Simulation summary

Compound	Space group	System	Method	Result
cobaltous bromide	-	sheet, ε = +2.4% along the shortest lattice translation, zero transverse strain	GGA-PBEsol	mean distance to the nearest neighbour 2.531 Å; height between the outermost atoms 2.820 Å; shortest distance from Co to its first shell of neighbours 2.531 Å; longest distance from Co to its first shell of neighbours 2.549 Å
SnSiS2Se2	P2/m	on the lattice of SnGeS2Se2	PBE+D3(BJ)	mean distance to the nearest neighbour 2.448 Å; mean distance from the Si site to its 6 nearest neighbours 2.467 Å
VSn2Se6	P-3m1, trigonal	+3.38% [1-100]/[0001] shear strain	PBE+D3(BJ)	mean distance to the nearest neighbour 2.650 Å; shortest distance from Se to its first shell of neighbours 2.555 Å; longest distance from Se to its first shell of neighbours 2.715 Å
La2Ni5Cu5	Amm2, orthorhombic	(001)-plane biaxial strain: -4.5%, cell clamped out of plane	GGA-PBE	mean distance to the nearest neighbour 2.472 Å; shortest distance from Ni to its first shell of neighbours 2.395 Å; longest distance from Ni to its first shell of neighbours 2.982 Å
ScAlBN3	P3m1, trigonal	fixed GaAlBN3 cell	r²SCAN	mean distance to the nearest neighbour 1.709 Å; mean distance from the Sc site to its 4 nearest neighbours 1.961 Å
TaNb2C3	Immm, orthorhombic	fixed TaNb2N3 cell	r²SCAN	mean distance to the nearest neighbour 2.196 Å; mean distance from the C site to its 6 nearest neighbours 2.206 Å
O3-NaScO2	R-3m, rhombohedral	(0001)-plane biaxial strain: +3%, cell clamped out of plane	GGA-PBEsol	mean distance to the nearest neighbour 2.241 Å; shortest distance from O to its first shell of neighbours 2.161 Å; longest distance from O to its first shell of neighbours 2.161 Å
GeSb2Se2Te2	-	sheet, uniaxially strained by +1.5% along a shortest lattice vector	rVV10	mean distance to the nearest neighbour 2.899 Å; height between the outermost atoms 10.97 Å; shortest distance from Se to its first shell of neighbours 2.684 Å; longest distance from Se to its first shell of neighbours 2.876 Å; transverse strain in the plane -0.455 %
TiMoN2	Cc	+1.5% biaxial strain in the (100) plane, other dimensions held	r²SCAN	mean distance to the nearest neighbour 2.153 Å; shortest distance from N to its first shell of neighbours 2.132 Å; longest distance from N to its first shell of neighbours 2.254 Å
ZrAl3	I4/mmm	on the lattice of TiAl3	GGA-PBE	mean distance to the nearest neighbour 2.718 Å; mean distance from the Zr site to its 12 nearest neighbours 2.831 Å
CdTiO3	R3c	on the lattice of ZnTiO3	GGA-PBEsol	mean distance to the nearest neighbour 1.905 Å; mean distance from the Cd site to its 6 nearest neighbours 2.296 Å
ZrSe	P63/mmc, hexagonal	fixed ZrTe cell	r²SCAN	mean distance to the nearest neighbour 2.931 Å; mean distance from the Se site to its 6 nearest neighbours 2.931 Å
CsCl-type cobalt monoaluminide	-	(001)-plane biaxial strain: +1%, cell clamped out of plane	GGA-PBE	mean distance to the nearest neighbour 2.486 Å; shortest distance from Co to its first shell of neighbours 2.486 Å; longest distance from Co to its first shell of neighbours 2.486 Å
RuMo2Pd	P4/mmm, tetragonal	fixed RuFe2Pd cell	GGA-PBEsol	mean distance to the nearest neighbour 2.547 Å; mean distance from the Mo site to its 14 nearest neighbours 2.733 Å
TaWC2	C2/m	+3% shear strain between [001] and [010]	r²SCAN	mean distance to the nearest neighbour 2.155 Å; shortest distance from C to its first shell of neighbours 2.099 Å; longest distance from C to its first shell of neighbours 2.317 Å
LiAuB2C2	P-3m1, trigonal	fixed LiAgB2C2 cell	GGA-PBE	mean distance to the nearest neighbour 1.910 Å; mean distance from the Au site to its 18 nearest neighbours 2.834 Å
Hf2ZrVSe8	P-3m1, trigonal	(0001)-plane biaxial strain: +2%, cell clamped out of plane	PBE+D3(BJ)	mean distance to the nearest neighbour 2.647 Å; shortest distance from Se to its first shell of neighbours 2.560 Å; longest distance from Se to its first shell of neighbours 2.683 Å
ZrOHCl	Pmm2, orthorhombic	(001)-plane biaxial strain: +1.6%, cell clamped out of plane	GGA-PBE	mean distance to the nearest neighbour 1.718 Å
GeBi2SeTe3	-	sheet	GGA-PBEsol	mean distance to the nearest neighbour 2.969 Å; height between the outermost atoms 10.85 Å; lattice constant a 4.207 Å; mean distance from the Bi site to its 6 nearest neighbours 3.047 Å
CdFeOS	R3m	-1.5% uniaxial strain along [0001], other dimensions held	GGA-PBEsol	mean distance to the nearest neighbour 2.290 Å; shortest distance from Fe to its first shell of neighbours 2.228 Å; longest distance from Fe to its first shell of neighbours 2.357 Å
Sc2InAl2N5	R-3m, rhombohedral	+1.5% [11-20]/[1-100] shear strain	GGA-PBE	mean distance to the nearest neighbour 2.154 Å; shortest distance from N to its first shell of neighbours 2.091 Å; longest distance from N to its first shell of neighbours 2.315 Å
germanium carbide	-	sheet, ε = +1.6% along the shortest lattice translation, zero transverse strain	GGA-PBEsol	mean distance to the nearest neighbour 1.877 Å; height between the outermost atoms 0.000 Å; shortest distance from Ge to its first shell of neighbours 1.877 Å; longest distance from Ge to its first shell of neighbours 1.885 Å
rock salt lead monoselenide	-	(111)-plane biaxial strain: +2%, cell clamped out of plane	GGA-PBE	mean distance to the nearest neighbour 3.151 Å; shortest distance from Se to its first shell of neighbours 3.151 Å; longest distance from Se to its first shell of neighbours 3.151 Å
HfTi3Si4	Pm	+3% biaxial strain in the (001) plane, other dimensions held	r²SCAN	mean distance to the nearest neighbour 2.557 Å; shortest distance from Ti to its first shell of neighbours 2.613 Å; longest distance from Ti to its first shell of neighbours 2.850 Å
TaW2	I4/mmm, tetragonal	fixed TaNi2 cell	GGA-PBE	mean distance to the nearest neighbour 2.599 Å; mean distance from the W site to its 10 nearest neighbours 2.608 Å
iron tetraboride	Pnnm, orthorhombic	(100)-plane biaxial strain: -2.4%, cell clamped out of plane	GGA-PBEsol	mean distance to the nearest neighbour 1.731 Å; shortest distance from Fe to its first shell of neighbours 1.962 Å; longest distance from Fe to its first shell of neighbours 2.218 Å
Sb4SeTe5	-	sheet, under an in-plane biaxial strain of +1%	GGA-PBE	mean distance to the nearest neighbour 3.034 Å; height between the outermost atoms 7.332 Å; shortest distance from Se to its first shell of neighbours 3.067 Å; longest distance from Se to its first shell of neighbours 3.123 Å
corundum-type gallium sesquioxide	-	(0001)-plane biaxial strain: +2.4%, cell clamped out of plane	r²SCAN	mean distance to the nearest neighbour 1.960 Å; shortest distance from Ga to its first shell of neighbours 1.960 Å; longest distance from Ga to its first shell of neighbours 2.107 Å
NbSeI2	-	sheet, under an in-plane biaxial strain of -1.2%	GGA-PBEsol	mean distance to the nearest neighbour 2.555 Å; height between the outermost atoms 4.508 Å; shortest distance from Se to its first shell of neighbours 2.296 Å; longest distance from Se to its first shell of neighbours 2.296 Å
SnGeSe2	Pmc21, orthorhombic	+2% strain along the [100] axis, no transverse cell relaxation	rev-vdW-DF2	mean distance to the nearest neighbour 2.645 Å; shortest distance from Sn to its first shell of neighbours 2.820 Å; longest distance from Sn to its first shell of neighbours 2.829 Å
Hg4SeTe3	R3m	-4.5% biaxial strain in the (0001) plane, other dimensions held	GGA-PBEsol	mean distance to the nearest neighbour 2.677 Å; shortest distance from Se to its first shell of neighbours 2.584 Å; longest distance from Se to its first shell of neighbours 2.630 Å
FePtNi6	Fm-3m	-4.5% uniaxial strain along [111], other dimensions held	GGA-PBEsol	mean distance to the nearest neighbour 2.435 Å; shortest distance from Ni to its first shell of neighbours 2.435 Å; longest distance from Ni to its first shell of neighbours 2.510 Å